First-principles data

AM05 run on CdHg2ZnTe4 in Pm (remark: doubtful: it includes the strain energy of another functional's geometry) finished: formation energy referenced to the Pm phases of Cd₃ZnTe₄ and Hg₃ZnTe₄ = 2.007 meV atom⁻¹